Computed values

Task: estimate the GGA-PBEsol result for the band of the bend of OH bonded to Si (the higher in wavenumber of 2 such; one mode per cell) at the reacting site after the step O-SiH2I* + H2O → O-SiH2(OH)* + HI (earlier: SiH2I2 binds at O-H and loses I as HI) on α-cristobalite SiO2(101) with 4.9 single silanols per nm² (1.6 nm² cell) (remark: not checked against measurements; the product may have lower forms; rough, from few k-points).
Answer: IR intensity per cell summed over both in-plane directions 150 km/mol

Task: estimate the r²SCAN+rVV10 result for the band of the symmetric C-H stretch of CH3 bonded to Si (3 modes per cell) at the reacting site after the step O-H* + SiMe3(NMe2) → O-SiMe3* + HNMe2 on OH-functionalized Si(111) surface with one group bonded to each top-layer Si (cell area 1.2 nm²) (remark: not checked against measurements; an idealized termination; the product may have lower forms).
Answer: IIR per cell (E ⊥ surface) 11 km/mol